First-principles data

crystal, case, theory, nearest-neighbour distance from adsorbate Rh to surface Rh [Å], minimum bond length from adsorbed-species carbon to surface rhodium [Å], longest C-C bond length in the adsorbate [Å], longest rhodium-carbon bond length in the adsorbate [Å], C–O bond length in the adsorbate [Å]
Rh(EtCp)(CO)2 adsorbed on Rh(111) precovered with 1.3 (EtCp) per nm², 1.57 nm² of surface per periodic cell, rev-vdW-DF2, 2.68, 1.92, 1.53, 2.34, 1.19